Calculated properties

Compound	Space group	System	Functional	Remark	Result
Si2CGe	Pmm2	neutral V(Ge) center (site 3 of 3), 48-atom cell, chemical potentials of the pure elements	PET-OMAD-S (machine-learned potential)	-	formation energy 0.01 eV
SnGe11	Pm	neutral O(i) center, supercell of 24 atoms, under tin-rich conditions	hybrid DFT (HSE06)	doubtful: it includes the strain energy of another functional's geometry	formation energy -1.34 eV
Zr5Ru4Ni	P4/mmm	(110) slab, 9.1 Å thick film	MACE-MPA-0 (machine-learned potential)	-	surface formation energy 1.73 J m-2
Ti2RhSi2	P4/mbm	(100) surface, 6.1 Å film	DFT (LDA)	-	work function φ 4.36 eV
zinc orthosilicate	I-42m	(101) slab, 8.1 Å thick film	DFT (LDA)	-	IP 7.33 eV
sodium yttrium oxide	C2/c	neutral V(Y) center (site 1 of 2), 32-atom supercell	PBE0	-	calculated widest gap in the density of states around E_F 4.383 eV; calculated gap between the highest occupied and lowest unoccupied levels 0.466 eV; M_tot per cell 3 μ_B; maximum atom-resolved spin moment 0.725 μ_B
PtPd4Ni4	I4/mmm	-	r2SCAN-L	-	mean density of states in a window of roughly ±0.4 eV centred on E_F 1.275 states/eV per atom; spin polarization near the Fermi level -61.19 %; maximum atom-resolved spin moment 0.877 μ_B
CaMg5Ag2	Immm	(100) slab, 7.2 Å thick film	DFT (r2SCAN)	-	mean nearest-neighbour distance 2.862 Å; slab thickness d between the centres of the outermost atoms 5.963 Å; shortest interatomic distance d_min 2.807 Å
Ti4NbGe3	I4/mcm	-	PET-MAD-S 1.6 (machine-learned potential)	-	c44 38.33 GPa; Poisson's ratio (Voigt–Reuss–Hill average) 0.285; longitudinal sound velocity v_l (polycrystalline) 5.662 km/s; transverse sound velocity v_t of the polycrystalline aggregate 3.105 km/s; elastic-constant Debye temperature T_D 407.4 K
NiCu5	Amm2	neutral V(Cu) center (site 1 of 5), 36-atom supercell	HLE17	-	mean density of states in a window of roughly ±0.4 eV centred on E_F 0.373 states/eV per atom
MgBe2N2	P-3m1	(10-11) slab, 13.6 Å thick film	DFT (r2SCAN)	-	IP 4.10 eV
Na2UO4	Pbam	(100) surface, 14.2 Å film	HISS+SOC	doubtful: the k-points may have missed a band edge, or a crossing of bands	electron affinity 2.96 eV
BeCN2	I-42d	Ge(N) center, substitution level 1/24	hybrid DFT (HSE06)	-	a 7.929 Å; unit-cell edge length c 5.055 Å; mean dopant–nearest-neighbour distance 1.801 Å; change in cell volume per atom 4.907 %
Hf3NbAl2C2	P3m1	Zn substituting for Al (next to 6 Al, 3 Hf and 3 Nb), 1 in 8	DFT-PBEsol	-	energy of substitution 0.81 eV
TiNb3	Fm-3m	(110) slab, 4.6 Å thick film	r2SCAN+SOC	-	surface formation energy 2.09 J m-2
Cu6Zn	R-3	-	HISS	-	mean density of states in a window of roughly ±0.4 eV centred on E_F 0.218 states/eV per atom
aluminium diboride	P6/mmm	-	DFT (LDA)	-	calculated bandgap energy 0.00 eV
SrCa2PbTe4	P2/m	neutral H interstitial, 32-atom cell	r2SCAN+rVV10	-	M_tot per cell 1 μ_B; maximum atom-resolved spin moment 0.329 μ_B
ScNiSn	Pnma	(100) slab, 6.6 Å thick film	hybrid DFT (HSE06)	-	work function φ 4.07 eV
YZnSn2	-	slab model of the (100) surface, ≈9 Å thick, Sn → In substitution at the outermost Sn sites	hybrid DFT (HSE06)	-	mean density of states in a window of roughly ±0.2 eV centred on E_F 0.406 states/eV per atom
SrNiAl2	R-3m	(11-20) surface, 10.4 Å film	DFT (r2SCAN)	-	surface formation energy 1.14 J m-2
Ag3Au3Cu	Imm2	-	DFT (r2SCAN)	-	calculated bandgap energy 0.00 eV
Cs2PtHgBr6	I4/mmm	(100) slab, 15.6 Å thick film	DFT (r2SCAN)	-	IP 5.87 eV
WMoRuIr	Pmmm	Fe(Ru) center, substitution level 1/8	DFT (r2SCAN)	-	mean density of states in a window of roughly ±0.4 eV centred on E_F 0.709 states/eV per atom; spin polarization near the Fermi level -4.76 %; M_tot per cell 2.075 μ_B; maximum atom-resolved spin moment 2.498 μ_B
TaW2N3	P3m1	O substituting for N (site 3 of 6), 1 in 24	DFT (LDA)	-	mean density of states in a window of roughly ±0.4 eV centred on E_F 0.612 states/eV per atom
V8Mo3	C2/m	-	DFT-PBEsol	without LO-TO splitting	highest-frequency Γ mode without LO–TO splitting 288 cm⁻¹
AgCd2AlS4	I-42m	(100) slab, 8.6 Å thick film	DFT (r2SCAN)	-	calculated bandgap energy 1.76 eV
AgTaN2	I-42d	-	DFT-PBEsol	-	average electronic part of the relative permittivity 8.981; polarization-averaged long-wavelength refractive index 2.997
Ca2AgCu3P4	P-4m2	Sb(P) center (site 3 of 3), doped with 25% antimony	TASK	doubtful	refractive index at 589 nm 1.765
LuRhSn	P-62m	(10-10) slab, 6.5 Å thick film	hybrid DFT (HSE06)	-	calculated bandgap energy 0.00 eV
Y8Si5As	I-4	neutral V(Y) center (site 1 of 2), 28-atom supercell	hybrid DFT (HSE06)	-	mean density of states in a window of roughly ±0.4 eV centred on E_F 0.242 states/eV per atom
Sc2Zr2Se5S	Pm	-	DFT (r2SCAN)	-	formation energy -1.77 eV/atom